{"formula": "CdAlSbSe", "sg": "No. 24", "case": "temperature: 300", "xc": "Boltzmann equation in r2SCAN+rVV10", "direction-averaged lattice contribution to the thermal conductivity at 300 K from Boltzmann transport theory at the r2SCAN level [W/(m·K)]": 1.73, "κ_lat along the lowest-conductivity axis (T = 300 K, BTE, r²SCAN) [W/(m·K)]": 1.54, "ratio of maximum to minimum directional lattice thermal conductivity at 300 K from the Boltzmann transport equation with the r2SCAN functional": 1.26, "⟨Γ/ω⟩ (phonon BTE, r2SCAN, 300 K) [%]": 3.40, "Wigner coherence term as a fraction of the total lattice thermal conductivity at 300 K (r2SCAN, Boltzmann transport) [%]": 6.06}
{"formula": "silver aluminum sulfide", "sg": "No. 156", "xc": "r²SCAN", "formation energy from the elements [eV atom⁻¹]": -0.84}
{"formula": "LaPt6B2", "sg": "No. 166", "case": "spin-orbit: if heavy", "xc": "Eliashberg theory (on r2SCAN's linear response, with PBEsol's spin-orbit correction)", "coherence length ξ of the defect-free superconductor from r2SCAN, with any correction for spin-orbit interaction [nm]": 2178, "λ⟨ω²⟩ [meV²]": 278.6}
{"formula": "Ta8Os", "sg": "No. 139", "xc": "r2SCAN+rVV10", "compression modulus [GPa]": 228}
{"formula": "SrV2O5", "sg": "No. 59", "xc": "derived from Berry phases for the Born charges (r2SCAN+U)", "largest principal Born effective charge of V [e]": 4.04}
{"formula": "Dy2Se2S", "sg": "No. 71", "xc": "HSE06", "remark": "4f levels left out", "calculated Eg (direct) [eV]": 2.28, "calculated electronic band gap Eg with SOC included [eV]": 1.67}
{"formula": "BiScS3", "sg": "Pnma", "xc": "r2SCAN+rVV10", "compression modulus [GPa]": 48}
{"formula": "GeSeS", "sg": "P21/c", "xc": "the Bethe-Salpeter equation for an X-ray absorption spectrum (on r2SCAN's bands)", "Bethe–Salpeter S 1s photoabsorption cross section at the lowest-energy peak [Mb]": 0.38}